Simulation summary

| crystal | system | functional | remark | result |
|---|---|---|---|---|
| Nb_Mo with adjacent adsorbed H in monolayer 2H-MoS<sub>2</sub> without substrate | - | r2SCAN+rVV10 with spin–orbit coupling | the same atoms are lower as another defect; such values missed their lab check | transition level above valence band (0/-1) 1.96 eV; transition level below conduction band (0/-1) -0.23 eV; transition level relative to the vacuum level (0/-1) -4.17 eV |
| formation of Ru(CH<sub>3</sub>C(O)CHC(CH<sub>2</sub>)O)(acac)2* + OH* from Ru(acac)3* + O* over Ru(10-11) | acac: acetylacetonate | rev-vdW-DF2 | this method missed its lab check; close to its periodic image, so may depend on the cell's size; the barrier may be too low, as DFT didn't follow the whole path | activation barrier from the separately adsorbed reactants 0.98 eV |